compound	symmetry	case	observed	theory	result
Sr-Ir-Co-Pt compound Sr$_{8}$Ir$_{4}$CoPt$_{3}$	R3m	-	-	DFT-PBEsol	cell length a 8.609 angstrom; unit cell dimension c 23.82 angstrom; ρ$_{calc}$ 6.889 g/cm³; average nearest-neighbor distance 2.766 angstrom
Nb-W-Mo compound Nb$_{3}$W$_{3}$Mo$_{2}$	Cmm2	+1% [100] uniaxial strain	-	DFT (r2SCAN)	cell length a 3.231 angstrom; length of lattice vector b 4.521 angstrom; unit cell dimension c 18.16 angstrom; ρ$_{calc}$ 12.79 g/cm³; average nearest-neighbor distance 2.753 angstrom; smallest first-neighbour distance of niobium 2.779 angstrom
CsTiSe$_{2}$ (cesium titanium selenide)	C2/c	(100) plane strained biaxially by -2%	-	hybrid DFT (HSE06)	cell length a 8.050 angstrom; length of lattice vector b 12.78 angstrom; unit cell dimension c 5.964 angstrom; ρ$_{calc}$ 3.944 g/cm³; average nearest-neighbor distance 2.778 angstrom; smallest first-neighbour distance of cesium 3.773 angstrom
InBP$_{2}$	P3m1	-	-	DFT (r2SCAN)	cell length a 3.646 angstrom; unit cell dimension c 12.61 angstrom; ρ$_{calc}$ 4.291 g/cm³; average nearest-neighbor distance 2.171 angstrom; smallest first-neighbour distance of phosphorus 1.954 angstrom; distance from phosphorus to the furthest atom in its first coordination sphere 2.469 angstrom
Y-Zn-Ga compound Y$_{9}$ZnGa$_{2}$	Cmmm	-	-	DFT-PBEsol	cell length a 4.949 angstrom; length of lattice vector b 14.86 angstrom; unit cell dimension c 8.698 angstrom; ρ$_{calc}$ 5.218 g/cm³; average nearest-neighbor distance 3.155 angstrom
Ta3TiMo2Pt2	I4mm	-	-	DFT (r2SCAN)	cell length a 4.602 angstrom; unit cell dimension c 12.40 angstrom; ρ$_{calc}$ 14.83 g/cm³; average nearest-neighbor distance 2.758 angstrom
HfSTe	F$\bar{4}$3m	-	-	DFT (r2SCAN)	cell length a 11.07 angstrom; ρ$_{calc}$ 6.618 g/cm³; average nearest-neighbor distance 2.668 angstrom
Ti-Co-Ag compound Ti$_{5}$Co$_{4}$Ag	P4/mmm	-	-	DFT-PBEsol	cell length a 2.894 angstrom; unit cell dimension c 16.02 angstrom; ρ$_{calc}$ 7.216 g/cm³; average nearest-neighbor distance 2.563 angstrom; smallest first-neighbour distance of silver 2.877 angstrom; distance from silver to the furthest atom in its first coordination sphere 2.894 angstrom
Sb4Ta2O11	P-1	+1.5% biaxial strain in the (001) plane	-	DFT (r2SCAN)	cell length a 6.763 angstrom; length of lattice vector b 7.668 angstrom; unit cell dimension c 10.01 angstrom; ρ$_{calc}$ 6.676 g/cm³; average nearest-neighbor distance 1.973 angstrom; smallest first-neighbour distance of antimony 1.984 angstrom
Rb$_{3}$CoH$_{6}$ (rubidium cobalt hydride)	Fm$\bar{3}$m	(111) plane strained biaxially by -1.2%	-	hybrid DFT (HSE06)	cell length a 8.505 angstrom; ρ$_{calc}$ 3.471 g/cm³; average nearest-neighbor distance 1.970 angstrom; smallest first-neighbour distance of hydrogen 1.563 angstrom; distance from hydrogen to the furthest atom in its first coordination sphere 1.563 angstrom; relative change in the (111) interplanar spacing 1.095 %
iridium(IV) oxide	P4$_{2}$/mnm	-	a = 4.49, c = 3.14 Å (rutile), density 11.7 g/cm³ (tetragonal, 298 K)	DFT (r2SCAN)	cell length a 4.487 angstrom; unit cell dimension c 3.162 angstrom; ρ$_{calc}$ 11.70 g/cm³; average nearest-neighbor distance 1.958 angstrom
WGaP	C2	+4.5% biaxial strain in the (001) plane	-	DFT (r2SCAN)	cell length a 4.769 angstrom; length of lattice vector b 9.267 angstrom; unit cell dimension c 6.253 angstrom; ρ$_{calc}$ 10.27 g/cm³; average nearest-neighbor distance 2.475 angstrom; smallest first-neighbour distance of phosphorus 2.415 angstrom